With PBEsol, we obtain for a substitutional Ga impurity at the Hf site (GaHf) in Ge1 Hf1 Mg2 O6 [R3, rhombohedral] (1 out of 4) a total spin moment per cell of 1 μB and a maximum site-projected spin moment of 0.083 μB.
Calculations on Co4 Si3 Sn1 V4 [P-43m, cubic] with mBJ yield a m_e* of 0.48 mₑ.
Calculations on a neutral vacancy on the W sublattice (VW) (next to 1 Ge and 9 Si) in ordered WGe0.75Si1.25 [Amm2, orthorhombic] (24-atom supercell) with BLYP yield a near-Fermi-level density of states (DOS, window half-width ≈ 0.4 eV) of 0.233 states/eV per atom.
With r²SCAN, we obtain for the (110) Fe1 Nb1 Sb1 surface [F-43m, cubic] (10.5 Å thin film) (remark: doubtful) a work function Φ of 4.10 eV.